First-principles data

| crystal | symmetry | system | theory | remark | ¹⁷O isotropic hyperfine coupling constant [MHz] | ¹⁷O anisotropic hfi parameter (A∥ − a)/2 [MHz] | C$_Q$(¹⁷O) [MHz] | net unpaired spin inside the atomic Voronoi polyhedron [electrons] |
|---|---|---|---|---|---|---|---|---|
| ferroelectric orthorhombic HfO$_2$ | - | scandium-carbon pair (Sc$_{Hf}$–C$_{O}$), charge 0, spin 1/2, on the O site with 3 Hf at a mean 2.10 Å, about C1 symmetry, nucleus: O with 1 C at 1.42 Å, 1 Sc at 2.06 Å and 1 Hf at 2.14 Å, 1.42 Å from the atom with the most spin | PBEsol on HSE06 geometries | this charge is never the stable one; the electron may be partly the host's own | -6.58 | -21.9 | -6.84 | 0.137 |
| α-Al$_2$O$_3$ | - | germanium-calcium pair (Ge$_{Al}$–Ca$_{Al}$), charge +2, spin 1, about C1 symmetry, nucleus: O with 3 Al at 1.86 to 1.93 Å and 1 Ca at 2.14 Å, 2.14 Å from the atom with the most spin | DD-PBE0 on HSE06 geometries | - | -35.5 | -33.0 | -6.08 | 0.391 |
| baddeleyite (ZrO$_2$) | - | scandium at the zirconium position (Sc$_{Zr}$), charge +1, spin 1, about C1 symmetry, nucleus: O with 2 Zr at 2.04 to 2.08 Å and 1 Sc at 2.17 Å, 2.57 Å from the atom with the most spin | PBEsol on HSE06 geometries | a lower, rearranged state exists | -6.03 | -11.6 | -2.71 | 0.156 |
| HfZrO$_4$ | Pc | scandium-nitrogen pair (Sc$_{Hf}$–N$_{O}$), polar orthorhombic phase, Hf and Zr in alternate (001) planes, charge +1, spin 1/2, on the O site with 2 Hf and 1 Zr at a mean 2.11 Å, about C1 symmetry, nucleus: O with 2 Zr at 2.04 to 2.15 Å and 1 Hf at 2.09 Å, 2.58 Å from the atom with the most spin | DD-PBE0 on HSE06 geometries | - | -8.84 | -5.07 | 1.70 | 0.030 |
| monoclinic Ga$_2$O$_3$ | - | arsenic at the gallium position (As$_{Ga}$), charge +1, spin 1/2, on the Ga site with 4 O at a mean 1.84 Å, about Cs symmetry, nucleus: O with 1 As at 1.77 Å and 2 Ga at 1.90 to 2.11 Å, 1.77 Å from the atom with the most spin, mean of 2 alike | PBEsol on HSE06 geometries | this charge is never the stable one | -55.1 | -9.27 | 7.68 | 0.057 |